Simulation summary

compound	symmetry	theory	remark	result
Ag2MnSnS4	I-4	r2SCANh	-	largest single-site spin moment (m_max) 4.336 Bohr magnetons
orthorhombic Ni₂Fe₃Co₂	Imm2	r²SCAN	doubtful: it relaxed to a cell whose proportions differ from the given one's by over 8%	DOS within ~0.2 eV of EF 0.591 states/eV per atom; DOS spin polarization near EF -57.08 %; largest single-site spin moment (m_max) 3.025 Bohr magnetons